DFT results

When a single Cu adatom at a B-type step on Cu(111) with Al in every other edge site is calculated with r²SCAN+rVV10 (remark: the added element's arrangement is assumed), the adsorption energy difference between the foot of the step and the terrace (step minus terrace, negative if the step is favored) is -0.689 eV.